DFT results

r2SCAN meta-GGA run on BaZn13 (Fm-3c) finished: flat-surface solar absorptance = 32 %, plasmonic quality factor −ε_1/ε_2 at 555 nm = 0.31, power reflection coefficient at 555 nm = 67 %, visible light transmittance of a film 10 nm thick = 11 %, reflectance contrast between polarisations at 555 nm = 0 points, second-largest principal plasma energy ħω_p as a fraction of the largest = 1
r2SCAN+rVV10 run on Se4Th2Y (C2/m) finished: flat-surface solar absorptance = 60 %, plasmonic quality factor −ε_1/ε_2 at 633 nm = 0.00, power reflection coefficient at 633 nm = 14 %, visible light transmittance of a film 200 nm thick = 4 %, reflectance contrast between polarisations at 633 nm = 11 points, second-largest principal plasma energy ħω_p as a fraction of the largest = 0.87